Computed values

According to r²SCAN, Zn₂Ag₄Ca₃ (C2/m) has a 400–700 nm absorption cross section per volume of a sphere in water in the small-particle limit of 27 μm²/μm³ and a 700–1350 nm absorption cross section per volume of a sphere in water in the small-particle limit of 5.0 μm²/μm³. At the r²SCAN level, BiHf₂As (P6₃/mmc) shows a 400–700 nm absorption cross section per volume of a sphere in water in the small-particle limit of 11 μm²/μm³ and a 700–1350 nm absorption cross section per volume of a sphere in water in the small-particle limit of 6.0 μm²/μm³. According to r2SCAN+U, NiAsO2 (R-3m) has a 400–700 nm absorption cross section per volume of a sphere in water in the small-particle limit of 33 μm²/μm³ and a 700–1350 nm absorption cross section per volume of a sphere in water in the small-particle limit of 10 μm²/μm³. At the r²SCAN level, LaPt2CuZn (I-4m2) shows a 400–700 nm absorption cross section per volume of a sphere in water in the small-particle limit of 16 μm²/μm³ and a 700–1350 nm absorption cross section per volume of a sphere in water in the small-particle limit of 6.9 μm²/μm³. At the r²SCAN level, SnAgMg (I4/mmm) shows a 400–700 nm absorption cross section per volume of a sphere in water in the small-particle limit of 12 μm²/μm³ and a 700–1350 nm absorption cross section per volume of a sphere in water in the small-particle limit of 1.3 μm²/μm³. According to r²SCAN, Pt₃Pd₃Hf₂ (Pmmm) has a 400–700 nm absorption cross section per volume of a sphere in water in the small-particle limit of 6.2 μm²/μm³ and a 700–1350 nm absorption cross section per volume of a sphere in water in the small-particle limit of 1.1 μm²/μm³. At the r²SCAN level, PdCa₂Si (P2₁/m) shows a 400–700 nm absorption cross section per volume of a sphere in water in the small-particle limit of 24 μm²/μm³ and a 700–1350 nm absorption cross section per volume of a sphere in water in the small-particle limit of 4.7 μm²/μm³. According to r²SCAN, AgNi₉V₂ (P4/mmm) has a 400–700 nm absorption cross section per volume of a sphere in water in the small-particle limit of 9.3 μm²/μm³ and a 700–1350 nm absorption cross section per volume of a sphere in water in the small-particle limit of 2.3 μm²/μm³. According to r²SCAN, BiPd₆Ce (P4/mmm) has a 400–700 nm absorption cross section per volume of a sphere in water in the small-particle limit of 11 μm²/μm³ and a 700–1350 nm absorption cross section per volume of a sphere in water in the small-particle limit of 5.4 μm²/μm³. According to r²SCAN, double perovskite ReDyBa₂O₆ has a 400–700 nm absorption cross section per volume of a sphere in water in the small-particle limit of 0.27 μm²/μm³ and a 700–1350 nm absorption cross section per volume of a sphere in water in the small-particle limit of 9.7 μm²/μm³. According to r²SCAN, Ta14WSn (Cmmm) has a 400–700 nm absorption cross section per volume of a sphere in water in the small-particle limit of 15 μm²/μm³ and a 700–1350 nm absorption cross section per volume of a sphere in water in the small-particle limit of 4.9 μm²/μm³. According to r²SCAN, BiAu₈Ca₃ (P3m1) has a 400–700 nm absorption cross section per volume of a sphere in water in the small-particle limit of 23 μm²/μm³ and a 700–1350 nm absorption cross section per volume of a sphere in water in the small-particle limit of 4.0 μm²/μm³.